DFT results

We ran GGA-PBEsol on SnGeCO in P3m1 and found that its volume is 15 Å³ per atom.
We ran r²SCAN on potassium copper antimonide (K2CuSb) in Cmcm (+2% (001) biaxial strain) and found that its conduction-band effective mass is 0.42 m_0.
When barium yttrium manganese oxide (BaYMn2O5) in P4/mmm is calculated with BLYP (remark: not the ground state), the calculated energy gap is 0.0 eV.
We ran r²SCAN on TiTa5Ru6 in P2/m (at 6 GPa) and found that its d_max from Ta to its first coordination shell is 2.911 Å and its ΔV/V_0 is -2.150 %.
When cesium barium bromide (CsBaBr3) in Pnma is calculated with GGA-PBE, the calculated energy gap is 4.4 eV.
In the lab, InN (wurtzite, P63mc) shows a bulk modulus of 125 GPa (X-ray diffraction). When zinc-blende InN is calculated with GGA-PBE, the compression modulus is 121 GPa.
We ran GGA-PBEsol on VAl3O6 in R3 (remark: doubtful: it includes the strain energy of another functional's geometry) and found that its formation enthalpy is -2.9 eV per atom.
We ran GGA-PBEsol on hafnium cobalt nickel silicide (HfCoNiSi2) in Cccm and found that its calculated energy gap is 0.0 eV.
When iron cobalt oxide (Fe4CoO5) in I4/mmm is calculated with MACE-MPA-0 (machine-learned potential), the lowest optical-branch frequency at the BZ center (negative for an imaginary mode) is 95.89 cm-1.
We ran PBE+D3(BJ) on MoW2S3Se3 in Cm (+0.75% (001) biaxial strain) and found that its volume is 19 Å³ per atom.
We ran HSE on barium lead zirconium oxide (BaPbZr2O6) in I4mm and found that its calculated energy gap is 4.8 eV.
When CuSiSb2 in P4/mmm (at 2 GPa) is calculated with PW91+SOC, the N(E) within ~0.2 eV of E_F is 0.512 states/eV per atom.